Calculated properties

crystal & system & functional & electron affinity [eV] \\
\hline
thortveitite-type cadmium pyrovanadate & (110) face, 5.5 Å slab & PBE0 & 3.86 \\